[transition-state theory on optB88-vdW//r2SCAN+rVV10 (no better than guessing on published processes)] bare Ru(0001) versus amorphous HfO2 with 6.7 OH per nm², initial uptake of HfCl4 after the inhibitor butylamine (100 Pa; a full layer wherever it stays), precursor at 10 Pa (remark: r2SCAN+rVV10 missed its lab check on sticking probabilities; first steps on ideal surfaces, not a film's selectivity; one patch of a glass that a learned potential made; this approach missed its lab check on selectivity; uptake on Ru(0001) may be too high): log10 of the relative uptake rate on Ru(0001) versus HfO₂ at 150 °C = 0.0